Pb₄C₃Ge (P4̄m2), (001) biaxial strain, ε = -1%
functional: SevenNet-0 (machine-learned potential)
remark: doubtful: it relaxed to a cell whose proportions differ from the given one's by over 8%
energy relative to the unstrained structure: 0.841 meV/atom
mean in-plane stress (negative in compression): -0.601 GPa

MgZn7O8 (Cm), +3% uniaxial strain along [100], other dimensions held
functional: rigid-ion Morse (force field)
energy relative to the unstrained structure: 5.730 meV/atom
uniaxial stress (tension positive): 5.247 GPa

GeSi₅ (P3m1), (0001) biaxial strain, ε = -1%
functional: Tersoff (force field)
energy relative to the unstrained structure: 2.701 meV/atom
mean in-plane stress (negative in compression): -2.147 GPa

ordered Sn₀.₂₅Si₀.₂₅Ge₀.₅ (Cm), ε_[100] = +2%, uniaxial
functional: PET-OMat-S+D3(BJ) (machine-learned potential)
energy relative to the unstrained structure: 3.125 meV/atom
uniaxial stress (tension positive): 2.010 GPa

SnGe₄SiN₈ (Pm), ε_[100] = -0.8%, uniaxial
functional: GGA-PBEsol
energy relative to the unstrained structure: 0.427 meV/atom
uniaxial stress (tension positive): -1.238 GPa

Cs₂PbCdBr₆ (Pmm2), ε_[010] = -1.2%, uniaxial
functional: LDA
energy relative to the unstrained structure: 0.360 meV/atom
uniaxial stress (tension positive): -0.251 GPa

WMoS₃Se (P3m1), ε_[0001] = -2.4%, uniaxial
functional: PET-OMat-S+D3(BJ) (machine-learned potential)
energy relative to the unstrained structure: 2.101 meV/atom
uniaxial stress (tension positive): -1.641 GPa

NaAg4Br5 (C2/m), +0.8% biaxial strain in the (001) plane
functional: MACE-MPA-0 (machine-learned potential)
energy relative to the unstrained structure: 0.399 meV/atom
mean in-plane stress (negative in compression): 0.307 GPa

ScGaAl₂N₄ (Pm), +2.25% [010] uniaxial strain, lateral dimensions fixed
functional: PET-MAD-S 1.6 (machine-learned potential)
energy relative to the unstrained structure: 5.739 meV/atom
uniaxial stress (tension positive): 6.914 GPa

SnSi₅Ge₆ (P3m1), (0001) biaxial strain, ε_∥ = +3%, ε_⊥ = 0
functional: SevenNet-l3i5 (machine-learned potential)
energy relative to the unstrained structure: 19.62 meV/atom
mean in-plane stress (negative in compression): 4.197 GPa

SnGeO4 (I-4m2), +2.4% uniaxial strain along [001]
functional: r²SCAN
energy relative to the unstrained structure: 3.211 meV/atom
uniaxial stress (tension positive): 3.736 GPa

ordered Si₀.₅Ge₀.₅ (Pmma), (001) biaxial strain, ε = -1%
functional: GGA-PBE
energy relative to the unstrained structure: 2.136 meV/atom
mean in-plane stress (negative in compression): -1.501 GPa